Computed values

Compound & System & Theory & Remark & Result \\
\hline
Al on In's site near the interface of amorphous Al2O3 on amorphous In3GaZn2O8 & 0.1 Å into the amorphous Al2O3 from interface 1, at a site bonded to 5 O & HSE06 & one site in one model; involves a charge at which the stack's own anions bond to each other; this method missed its lab check & +2/0 CTL referenced to the VBM of amorphous In$_3$GaZn$_2$O$_8$ 1.02 eV; (+2/0) charge transition level below the CBM of amorphous In$_3$GaZn$_2$O$_8$ 1.25 eV; +2/0 CTL referenced to the VBM of amorphous Al$_2$O$_3$ 0.85 eV; (+2/0) charge transition level below the CBM of amorphous Al$_2$O$_3$ 4.59 eV \\
N on O's site near the interface of amorphous HfO2 on amorphous In3GaZn2O8 & 0.5 Å into the amorphous In3GaZn2O8 from interface 1 & HISS & one site in one model; includes a wider rearrangement of the stack; the same calculation in HSE06 missed its lab check & +5/0 CTL referenced to the VBM of amorphous In$_3$GaZn$_2$O$_8$ 2.01 eV \\